Computed values

crystal  system  theory  shortest bond length of Sc at its most favorable position at the domain wall [Å]  q$_{Bader}$(Sc) at the most stable domain-wall site [e]  distance from Sc to its nearest bonded neighbour in the preferred domain [Å]  Bader atomic charge of Sc in the domain where it is most stable [e]
Sc in place of Al at the 180° domain wall on (21-30) in wurtzite AlN  an IDB* with a kink every 2½ cells, whose step moves those kinks, charge 0, one defect per 82 Å² of wall  r2SCAN+rVV10  2.03  1.89  2.04  1.88